Computed values

Task: estimate the r2SCAN on HSE06 geometries result for the Al-Nb pair (Al<sub>Hf</sub>–Nb<sub>Hf</sub>) in monoclinic hafnia (P2<sub>1</sub>/c) (charge -1, spin 1/2, about C1 symmetry, nucleus: O with 2 Hf at 2.04 to 2.11 Å and 1 Nb at 2.06 Å, 2.06 Å from the atom with the most spin).
Answer: ¹⁷O quadrupolar coupling constant C<sub>Q</sub> -1.34 MHz and ∫(ρ↑ − ρ↓) dV over the atom's Voronoi cell 0.027 electrons

Task: estimate the r2SCAN on HSE06 geometries result for the Y-Zr pair (Y<sub>Al</sub>–Zr<sub>Al</sub>) in α-aluminum oxide (R-3c) (charge -1, spin 1, about C1 symmetry, nucleus: O with 2 Al at 1.73 to 1.81 Å, 1 Y at 2.10 Å and 1 Zr at 2.14 Å, 2.14 Å from the atom with the most spin).
Answer: ¹⁷O quadrupolar coupling constant C<sub>Q</sub> -2.54 MHz and ∫(ρ↑ − ρ↓) dV over the atom's Voronoi cell 0.083 electrons

Q: What does PBEsol on HSE06 geometries give for the Mg-H pair (Mg<sub>Zr</sub>–H<sub>i</sub>) in monoclinic zirconium dioxide (charge 0, spin 1/2, about C1 symmetry, nucleus: O with 1 Mg at 2.12 Å and 3 Zr at 2.15 to 2.26 Å, 2.61 Å from the atom with the most spin) (remark: this charge is never the stable one; the sign means little, as η is near 1)?
A: The ¹⁷O quadrupolar coupling constant C<sub>Q</sub> is -0.93 MHz.